Cd<sub>2</sub>ClP(11-20) slab [R3m], 4.3 Å film | WC | EA 3.66 eV
Ga2Al3As5 [Imm2], (100) surface, 6.1 Å film | LDA | EA 5.12 eV
rhombohedral MoS<sub>2</sub>, two-dimensional structure, 1 layer | r2SCAN+D3(BJ) | EA 4.33 eV; vs measured: MoS2 (P63/mmc): electron affinity 4 eV
Y2Bi2Se3Te3 [Cm], sheet, 1 layer | LDA (remark: doubtful) | EA 3.75 eV